With PBEsol ΔSCF on r2SCAN+rVV10 geometries, we obtain for a surface Ru atom (bonded to H, O and 9 Ru; 1.1 Å below the adsorbate-free surface's top heavy atom; one of 2 alike) beside reacted HI (split into I (on Ru) and H (on Ru)) on (0001) face of ruthenium with 25% of its hcp hollows filled by oxygen in a 2×2 superstructure (adsorbed at a surface density of 0.99 × 10¹⁴ per cm²) (remark: its lab check passed, but had no case like this; other products may be lower) a BE(Ru 3d5/2) relative to the Fermi edge with single-line experimental calibration of 280.06 eV and a ruthenium 3d5/2 core-electron binding energy shift (ΔCEBE) from the same level in the substrate of 0.07 eV.